First-principles data

According to rSCAN, the point defect Al_Sn (site 2 of 2) in Ag₂Se₈Sn₃ (C2/m, No. 12) (1 in 6) (remark: doubtful: it includes the strain energy of another functional's geometry) has a substitution energy E_sub of -0.82 eV.
At the r²SCAN level, the neutral point defect V_Nb in ordered Nb₃Al₀.₅Ga₀.₅ (Pm3̄, No. 200) (32-atom cell) shows an average outward displacement of the defect's nearest neighbors of 0.011 Å and a maximum host-atom displacement of 0.233 Å.
At the r²SCAN level, the neutral point defect Nᵢ in Ca₆Ge₂O (P2₁/c, No. 14) (36-atom cell) (remark: doubtful) shows a M_tot per cell of 1 Bohr magnetons.
According to r²SCAN+SOC, Nb₂Ru₅Ti₃ (P4/mmm, No. 123) has a DOS near E_F (about ±0.2 eV) of 0.597 states/eV per atom.
At the revM11 level, Ir₂SSb₂Se (P2₁, No. 4) shows a calculated band gap of 6.89 eV.
According to HISS, the point defect S_O (site 3 of 6) in alpha-CuI₂O₆ (1 in 24) has a calculated largest energy gap near the Fermi level of 3.766 eV, a calculated HOMO-LUMO gap of 3.766 eV, a M_tot per cell of 4 Bohr magnetons and a largest local spin magnetic moment μ_spin of 0.821 Bohr magnetons.
At the r²SCAN-L level, the point defect In_V (site 1 of 2) in GaN₂SiV₄ (P6̄m2, No. 187) (1 in 16) (remark: doubtful: it includes the strain energy of another functional's geometry) shows a substitution energy E_sub of 4.13 eV.
At the GGA-PBEsol level, the point defect Ag_Ni (site 1 of 4) in Fe₆Ni₄PdPt (P4mm, No. 99) (12.5% Ag) shows a unit cell dimension a of 2.576 Å, a unit cell dimension c of 21.64 Å, an average distance from the impurity site to the 12 nearest atoms of 2.612 Å and a ΔV_atom/V_atom of 2.243 %.